Computed values

We ran rev-vdW-DF2 on Al(Me-amd)(CH3) on the Al/Co-terminated CoAl(110) surface (Me-amd: N,N'-dimethylacetamidinate) and found that its smallest bond length between Al of the adsorbate and Co of the surface is 2.35 Å, its minimum Al-Al bond length between adsorbate and surface is 2.96 Å, its smallest bond length between N of the adsorbate and Co of the surface is 2.18 Å, its maximum Al–C bond distance in the adsorbate is 2.44 Å, its maximum Al–N bond distance in the adsorbate is 2.03 Å and its maximum C–N bond distance in the adsorbate is 1.47 Å.